formula, symmetry, theory, remark, paramagnet's gap by DMFT [eV], mass enhancement by DMFT, "electronic heat capacity coefficient γ by DMFT, per formula unit [mJ/(mol K²)]", largest instantaneous local moment along one axis by DMFT [μB], paramagnet's largest lasting local moment along one axis by DMFT [μB]
CaRh₅As₃, "Cmcm, No. 63", "r²SCAN+DMFT at 600 K with a fixed double counting, paramagnetic", -, 0.0, 1.13, 10.2, 1.21, 0.06
Sm₄Pt₃Zn, "Pmm2, No. 25", "PBEsol+DMFT at 600 K with a fixed double counting, paramagnetic", 4f levels left out; 4f moments left out, 0.0, 1.00, 11.7, 0.92, 0.00